Computed values

1. reaction Cu(cyclo[CH2CH2CHCHCH2CHCHCH])* → Cu* + cyclo[CH2CH2CHCHCH2CHCHCH]* on Al/Cu-terminated θ-CuAl2(101): RPBE//rev-vdW-DF2 (remark: the saddle has no imaginary mode on a rigid slab; the surface itself rearranges) barrier height from the adsorbed reactant to the transition state 0.77 eV
2. dissociation of adsorbed cyclo[C(CH3)(SiH)CHCHCHCH] into adsorbed cyclo[C(CH3)(Si)CHCHCHCH] and adsorbed H on the Si-terminated ZrSi2(021) slab (axis convention c < a < b): rev-vdW-DF2 (remark: this method missed its lab check) barrier height from the adsorbed reactant to the transition state 0.35 eV
3. the reaction Rh(EtCp)(cod)* → Rh(cyclo[CH2CH2CHCHCH2CHCHCH])(EtCp)* + H* on Rh(211), cod: 1,5-cyclooctadiene: rev-vdW-DF2 (remark: this method missed its lab check; an adsorbate's ring lies on the surface, and has nearly left its metal) barrier height from the adsorbed reactant to the transition state 0.49 eV
4. the reaction N2O* → N2* + O* on Ir(111) precovered with 7.8 CO per nm², 1.03 nm² cell: rev-vdW-DF2 (remark: this method missed its lab check on clean surfaces' barriers; the layer rearranges into a higher form than its reference, and a lower one may exist) barrier height from the adsorbed reactant to the transition state 0.01 eV
5. fragmentation of adsorbed SiFCH3 into CH3 and SiF adspecies on Si-terminated Mo5Si3(110): r²SCAN+rVV10//rev-vdW-DF2 (remark: the same calculation in rev-vdW-DF2 missed its lab check) barrier height from the adsorbed reactant to the transition state 1.56 eV
6. the reaction HfH(cyclo[CCHCHCHCH])(Cp)* → HfH(Cp)* + cyclo[CCHCHCHCH]* on Hf/N-terminated HfN(100): r²SCAN+rVV10//rev-vdW-DF2 (remark: the same calculation in rev-vdW-DF2 missed its lab check; the saddle has no imaginary mode on a rigid slab) barrier height from the adsorbed reactant to the transition state 1.48 eV
7. reaction SiH2Cl2* → SiHCl2* + H* on Si-terminated C54-TiSi2(111) precovered with 3.9 (Cp) per nm², 1.82 nm² surface supercell: RPBE//rev-vdW-DF2 (remark: the layer has a lower arrangement that the search missed; the barrier may be too high, as the path starts above the reactants' lowest state; the surface itself rearranges; the layer rearranges into a higher form than its reference, and a lower one may exist; the saddle is mainly another motion than the bond's breaking; the reactant is unbound in this method, so this means little) barrier height from the adsorbed reactant to the transition state 1.82 eV
8. HCl* → Cl* + H* step on Si-terminated NiSi2(111) carrying a preadsorbed chlorine density of 9.5 per nm², 1.15 nm² surface supercell: rev-vdW-DF2 (remark: this method missed its lab check on clean surfaces' barriers; the surface itself rearranges; the layer rearranges into a higher form than its reference, and a lower one may exist) barrier height from the adsorbed reactant to the transition state 1.25 eV, ETS − E(separately adsorbed products) 1.37 eV, TS energy vs. gas-phase reactant 1.06 eV, transition-state destabilisation relative to the clean surface, both energies referenced to the gas (positive = less stable) 1.01 eV
9. CHCHCHC* → CCHCHC* + H* on the Mo/Si-terminated (110) surface of tetragonal MoSi2: RPBE//rev-vdW-DF2 barrier height from the adsorbed reactant to the transition state 0.97 eV
10. bond scission in SiCl2CH3* yielding SiClCH3* + Cl* on Si-terminated HfSi(210) (axes chosen so that b < c < a): RPBE//rev-vdW-DF2 barrier height from the adsorbed reactant to the transition state 0.08 eV
11. the reaction CH3C(O)CHC(CH2)O* → CH3C(O)CHCCH2* + O* on Si-terminated IrSi(011) (axes b < a < c) precovered with 15.3 Si per nm², 1.57 nm² cell: RPBE//rev-vdW-DF2 (remark: the surface itself rearranges; an adsorbed state may be short-lived; the barrier may be too high, as the path starts above the reactants' lowest state; the layer is metastable) barrier height from the adsorbed reactant to the transition state 1.27 eV
12. reaction MoH2(EtCp)2* → MoH2(cyclo[C(CH2CH2)CHCHCHCH])(EtCp)* + H* on Mo(110) precovered with 9.1 O per nm², 1.75 nm² surface supercell: optB88-vdW//rev-vdW-DF2 (remark: the same calculation in rev-vdW-DF2 missed its lab check on clean surfaces' barriers; an adsorbate's ring lies on the surface, and has nearly left its metal) barrier height from the adsorbed reactant to the transition state 1.09 eV
13. the reaction CH2C(O)CHC(CH2)O* → CH2C(O)CHC(CH)O* + H* on Al/Ru-terminated RuAl(110): RPBE//rev-vdW-DF2 barrier height from the adsorbed reactant to the transition state 0.22 eV
14. Ni(PF3)4* → Ni(PF3)3* + PF3* step on a mixed Ni/Si-terminated NiSi(111) slab carrying 2.6 co-adsorbed H per nm², 1.54 nm² surface supercell: r²SCAN+rVV10//rev-vdW-DF2 (remark: the same calculation in rev-vdW-DF2 missed its lab check on clean surfaces' barriers) barrier height from the adsorbed reactant to the transition state 1.47 eV, TS energy vs. gas-phase reactant 0.86 eV
15. the reaction CH3C(CH2)N* → CH2C(CH2)N* + H* on Al/Cu-terminated η2-CuAl(001) (axes b < c < a): rev-vdW-DF2 (remark: this method missed its lab check; the barrier may be too low, as DFT didn't follow the whole path) barrier height from the adsorbed reactant to the transition state 1.11 eV
16. reaction Ni(dmap)2* → Ni(CH3N(CH3)CH2C(CH3)O)(dmap)* + H* on Al/Ni-terminated NiAl(110) precovered with 11.0 H per nm², 1.64 nm² cell, dmap: 1-dimethylamino-2-propoxide: r²SCAN+rVV10//rev-vdW-DF2 (remark: the same calculation in rev-vdW-DF2 missed its lab check on clean surfaces' barriers; the saddle has no imaginary mode on a rigid slab) barrier height from the adsorbed reactant to the transition state 1.88 eV, transition-state destabilisation relative to the clean surface, both energies referenced to the gas (positive = less stable) 0.78 eV